1. Ga24CdP24S [R3m], spin-paired calculation: r2SCANh calculated VBM–CBM gap 2.31 eV
2. BiSnPt2HfLu [P-4m2]: r2SCAN meta-GGA formation enthalpy -1.07 eV per atom
3. La2Ti2O7 [P21], temperature: 300: r2SCAN+U r2SCAN+U Boltzmann-transport lattice thermal conductivity κ_l along the highest-κ direction at 300 K 2.42 W/m·K, r2SCAN+U BTE mean phonon thermal conductivity at 300 K neglecting phonon-isotope scattering 1.95 W/m·K, r2SCAN+U BTE 4ph share of heat-carrying phonon scattering at T = 300 K 8.9 %, phonon mean free path at 50% cumulative lattice thermal conductivity at 300 K (BTE, r2SCAN+U) 11.5 nm, κ_ph,a (300 K, r2SCAN+U BTE) 2.42 W/m·K, r2SCAN+U phonon thermal conductivity in the b direction at 300 K from the Boltzmann transport equation 2.20 W/m·K
4. Pd6BH2 [C2/m], temperature: 300: self-consistent phonons (a learned potential corrected by r2SCAN, on DFT's structure as the potential relaxed it when warm) static frequency of the softest supercell mode at 300 K from SCPH with an r2SCAN-corrected MLIP 39 cm^-1, static frequency of the softest cell-doubling mode at 300 K (SCPH, r2SCAN-corrected potential) 43 cm^-1, static SCPH frequency of the lowest zone-center optical mode at 300 K using an r2SCAN-corrected MLIP 86 cm^-1, degree of anharmonicity at 300 K with zero-point vibrations included (SCPH, ML potential corrected to r2SCAN) 0.62, SCPH atomic volume at 300 K using an r2SCAN-corrected potential 11.62 Å³/atom, vibrational free energy F_vib at T = 300 K (SCPH, r²SCAN-corrected ML potential) -0.6 meV per atom
5. Ga2ZnLi4 [R-3m]: r2SCAN, at 300 K with vibrations r2SCAN volume at 300 K including vibrational effects 15.19 Å³/atom
6. Sn8Si4TeSe5S10 [P1]: G0W0 with spin-orbit coupling calculated VBM–CBM gap 2.45 eV
7. BaCr2P2 [I4/mmm]: r2SCAN meta-GGA shear elastic modulus 38 GPa, Young's modulus 94 GPa
8. ordered BaHf0.375Zr0.625O3 [R-3m]: HSEsol calculated E_g (direct) 4.84 eV, calculated energy gap including spin-orbit interaction 4.80 eV, volumetric mass density 7.16 g cm⁻³, decomposition energy ΔE_d (compound minus competing phases) 0 meV per atom
9. GaCd2CuS4 [Cm]: HSE06 with spin-orbit coupling where it matters, at 300 K m*_DOS,e (HSE06) 0.19 m_0
10. cadmium monosulfide [R3m], (10-11) slab: r2SCAN meta-GGA surface energy 0.60 J/m^2
11. SnBeSiO5 [P2_1/m]: r2SCAN meta-GGA magnetic moment 0.00 μB/atom
12. Cu3LuO3 [Im-3]: r2SCANh V/N 12.6 Å³/atom
13. thortveitite-type scandium digermanate [C2/m]: Meep, on r2SCAN with the gap of HSE06 extinction ratio of the wire grid at 193 nm 2.0 dB, WGP transmission T (λ = 193 nm) 86 %
14. TiScN2 [R-3m]: r2SCAN meta-GGA volumetric mass density 4.87 g cm⁻³, cohesive energy per atom 6.64 eV per atom, D(E_F) 0.325 per eV per atom
15. cubic antiperovskite rubidium auride oxide: r2SCAN meta-GGA volumetric mass density 4.66 g cm⁻³, decomposition energy ΔE_d (compound minus competing phases) 20 meV per atom, cohesive energy per atom 2.45 eV per atom
16. NbSe4 [P4/mcc]: r2SCAN meta-GGA formation enthalpy -0.60 eV per atom